First-principles data

compound & symmetry & system & theory & remark & electron band mass [m_0] \\
\hline
ordered GaP0.4As0.4Sb0.2 & I-4m2, No. 119 & - & PBEsol & - & 0.04 \\
ordered MgSn0.5Ge0.5O3 & R3, No. 146 & - & r2SCAN & - & 0.31 \\
ordered Mg0.25Zn0.5Cd0.25O & Pm, No. 6 & - & PBEsol+U & - & 0.20 \\
Li2GeSe2S & Cc & - & AM05 & doubtful & 0.47 \\
ordered Sr0.5Ca0.5SnO3 & Fm-3m, No. 225 & - & PBE+D3 & - & 0.17 \\
ordered Al0.25Ga0.75Te0.5Se0.5 & P3m1, No. 156 & - & PBE+D3(BJ) & - & 0.11 \\
BiSbTe3 & R3m & sheet, 1 layer & r2SCAN+D3(BJ) & - & 0.11 \\
orthorhombic antimony selenide & Pnma, No. 62 & 2D sheet, 1 monolayer & optB88-vdW & - & 0.15 \\
1T-hafnium disulfide & P-3m1, No. 164 & 2D sheet, 2-layer & LDA & - & 0.41 \\
In2VPO8 & Amm2, No. 38 & - & LDA & - & 0.53 \\
boron nitride (BN) & P-6m2, No. 187 & 2D sheet, 3-layer & non-SCC DFTB+LJ (tight binding) & - & 0.53 \\
MgGeTi2O6 & R3, No. 146 & - & TASK & - & 3.23 \\